DFT results

| crystal | space group | case | method | remark | d(Ta–Si) for the 3 closest Si neighboring Ta or its starting site [Å] | longitudinal force constant between Ta and each of the 3 nearest Si atoms neighboring it or its starting site [eV/Å²] | d(Ta–C) for the 3 closest C neighboring Ta or its starting site [Å] | longitudinal force constant between Ta and each of the 3 nearest C atoms neighboring it or its starting site [eV/Å²] | interatomic distance between Ta and the 4th nearest of the silicon atoms neighboring it or its starting position [Å] | Ta–Si stretching force constant for the 4th nearest Si among the neighbors of Ta and of its initial site [eV/Å²] |
|---|---|---|---|---|---|---|---|---|---|---|
| 3C-SiC | #216 | tantalum incorporated on the carbon sublattice, charge +1, Ta relaxed off the site | PBEsol | from a small supercell, whose images affect the defect strongly | 2.31 | 17.6 | 2.34 | 5.5 | 2.70 | 4.4 |